At the BLYP level, neutral S(Se) (site 2 of 2) in La4IrSe2S [P2/m] (32-atom supercell, elemental reference states) (remark: doubtful: it includes the strain energy of another functional's geometry) shows a formation energy of -0.32 eV.

At the PBEsol level, Sc4Pt2Ag(10-11) [R-3m] (d_slab = 11.8 Å) shows a work function of 3.19 eV.

At the HSE06 level, L21 CrCo2Ge(110) (d_slab = 8.0 Å) shows a theoretical band gap of 0.00 eV.

At the r2SCAN level, Ca2Ti3O8 [C2/m] shows a theoretical smallest direct gap of 3.422 eV.

At the rVV10 level, a two-dimensional (2D) nanosheet of NbMoS2Se2 [Cm] (2L) (remark: doubtful) shows a work function of 5.65 eV.

According to r2SCAN, Cd substituting for Sn in Cu2Sn [P4/nmm] (1 in 8) has a density of states within about 0.4 eV of the Fermi level of 0.312 states/eV per atom.

According to HSE06, ThZrTiO6 [Cm] (remark: doubtful: it includes the strain energy of another functional's geometry) has an energy of mixing from ThTi2O6 and ThZr2O6 in the C2/m structure of 12.75 meV/atom.

At the r2SCAN level, NaO2Cl(100) [C2/c] (d_slab = 8.7 Å) shows an ionization energy of 5.48 eV.

According to PBEsol, InRuGa [Cmcm] has a density of states within about 0.4 eV of the Fermi level of 0.419 states/eV per atom.

According to BEEF-vdW, NiAu4Cu5 [P4/mmm] (remark: doubtful: it includes the strain energy of another functional's geometry) has a formation energy of 0.01 eV/atom.

According to r2SCAN, the (11-20) surface of Hf3ZrC2Sn2 [P3m1] (5.0 Å film) has a surface energy of 2.10 J/m2.

At the r2SCAN level, La3IrNi2Zn3(10-10) [P-62m] (d_slab = 18.5 Å) shows a surface energy of 1.13 J/m2.

According to PBEsol+D3(BJ), GaAsO4(110) [C2221] (d_slab = 5.0 Å) has an electron affinity of 4.53 eV.

At the LDA level, a neutral P-on-Al antisite in AlB3PAs3 [Pm] (32-atom cell) shows a density of states within about 0.4 eV of the Fermi level of 0.095 states/eV per atom.

According to HSE06, a two-dimensional (2D) nanosheet of MnTe2 [P-3m1] (1 ML) has a theoretical band gap of 0.00 eV.

According to r²SCAN+SOC, Sc6Au5Ag(010) [Cmmm] (d_slab = 14.3 Å) has a theoretical band gap of 0.00 eV.

According to WC, Cs2SnCl2I2 [I4/mmm] has a theoretical widest gap near the Fermi level of 1.481 eV and a theoretical gap between filled and empty levels of 1.481 eV. As measured, it has an optical gap of 2.62 eV (powder, diffuse reflectance).

According to PBEsol, SrCaAg2O4 [P-1] (remark: doubtful) has a mean electronic relative permittivity of 14.93 and a long-wavelength refractive index (mean over directions) of 3.864.

According to HSE06, UBiTe [P4/nmm] has a density of states within about 0.2 eV of the Fermi level of 0.304 states/eV per atom, a spin polarisation near the Fermi level of 51.97 % and a largest spin moment on one atom of 2.710 μB.

According to r²SCAN+rVV10, ZrReSe4 [C2/m] has a formation energy of -0.85 eV/atom.

At the r2SCAN level, Sn(Sc) (site 3 of 4) in Sc5In3N8 [P2/m] (sublattice concentration 1/10) shows a lattice constant a of 6.453 Å, a lattice constant b of 3.243 Å, a lattice constant c of 9.107 Å, a mean distance from the doped site to its 6 nearest neighbours of 2.238 Å and a change in volume per atom of 0.547 %.

According to SG4, Sc4Te3SeCl4 [Fmm2] (remark: doubtful: it includes the strain energy of another functional's geometry) has a formation energy of -1.62 eV/atom.

At the HISS level, Sn(Si) in Mg2SiO4 [P-3m1] (12.5% Sn-doped) shows a theoretical widest gap near the Fermi level of 6.807 eV and a theoretical gap between filled and empty levels of 6.807 eV. Experiment gives undoped Mg2SiO4 (forsterite, Pnma) a band gap of 8.4 eV (single crystal).

According to r²SCAN+SOC, neutral Te(Se) (site 4 of 6) in ZrTiSe3Te [Pm] (24-atom supercell, elemental reference states) (remark: doubtful: it includes the strain energy of another functional's geometry) has a formation energy of 0.87 eV.